compound	space group	case	theory	remark	result
La2IrO5	I4/m	(101) surface, ending in O over O and La, from the bulk band edges	r²SCAN	-	CBM depth below vacuum 4.5 eV
rhombohedral YScN2 (21-34)	R-3m	outermost layer YScN2, subsurface YScN2, from the bulk band edges	r²SCAN	-	E_vac − E_VBM 3.4 eV
Pt0.619W0.381Se2	P-3m1	randomly substituted solid solution	r2SCAN+rVV10	-	mean nearest-neighbor Pt–Se bond distance 2.52 Å; mean nearest-neighbor W–Se bond distance 2.58 Å
Sc0.233Y0.767Se	Fm-3m	randomly substituted solid solution	r²SCAN	-	heat of formation -1.9 eV atom⁻¹
tetragonal BaHfN2	P4/nmm	substitutional aluminum on the hafnium site (Al_{Hf})	r2SCAN with HSE06 band edges	-	300 K emission peak width (FWHM) for capture of a CBM electron by the 0 charge state 0.45 eV
RbBaPS4	Pnma	(011) surface, ending in Rb over S, from the bulk band edges	HSE	-	E_vac − E_VBM 5.1 eV
tetragonal Co2B (dicobalt boride)	I4/mcm	dilute Zn dopant	r²SCAN	it replaces Co	solution energy at the solubility limit 0.83 eV; volume difference relative to the pure host 2.2 Å³ per solute atom
bixbyite In2O3	Ia-3	Mo on In's site next to interstitial F	r²SCAN	-	(0/+1) thermodynamic transition level above the valence band edge 1.98 eV
wurtzite gallium nitride	P6_3mc	magnesium–vacancy complex (Mg_{Ga}–Va_{Ga})	HSE	Mg_Ga–v_Ga(+2) can rearrange into a lower defect; the host may rearrange around Mg_Ga–v_Ga(+2); Mg_Ga–v_Ga can rearrange into a lower defect	spin magnetic moment in the +2 charge state 2 μB
alpha-bismuth tetratitanate	-	hydrogen interstitial defect (H_{i}), at the defect's most favorable μ limit	r2SCAN with HSE06 band edges	-	formation energy (charge +1, Fermi level at VBM) -1.69 eV; formation energy (charge -1, Fermi level at VBM) 5.04 eV
orthorhombic CoPSe (cobalt phosphoselenide)	Pbca	(001) slab, outermost layer Se, subsurface Co, from the bulk band edges	r²SCAN	-	E_vac − E_VBM 5.3 eV
orthorhombic BaSi6ON8	Imm2	substitutional lanthanum on the barium site (La_{Ba})	r2SCAN with HSE06 band edges	further charges may be stable	unpaired-electron count n_unp at a net charge of +1 0.00; unpaired-electron count n_unp at a net charge of 0 1
monoclinic Li6Ho(BO3)3	P2_1/c	substitutional beryllium on the boron site (Be_{B}), 4e site (0.41, 0.64, 0.34)	r2SCAN with HSE06 band edges	-	zero-phonon energy for electron capture at a centre of charge 0 5.32 eV; E_rel (e⁻ capture at q = 0) 1.50 eV; ⟨ħω⟩ (e⁻ capture, initial q = 0) 79 meV; lower bound on the Huang–Rhys factor S for electron capture in charge state 0 19.0; classical activation energy for non-radiative electron capture by a centre of charge 0 2.45 eV; peak photon energy emitted if electron capture by the 0 charge state is radiative 3.83 eV
O1-nickel dioxide	P-3m1	vacant oxygen site (Va_{O})	r2SCAN+rVV10 with HSE06 band edges	-	luminescence band width at 300 K for capture of a hole by the defect with charge -1 0.27 eV
tetragonal Mg2B24C (100)	P-4n2	outermost layer 2 B, subsurface 2 B and B, from the bulk band edges	r²SCAN	-	CBM depth below vacuum 3.0 eV
Zr3Cu4Si4	Immm	(100) surface, ending in Zr3Cu4Si4 over Zr3Cu4Si4	r²SCAN	-	surface energy σ 2.0 J m⁻²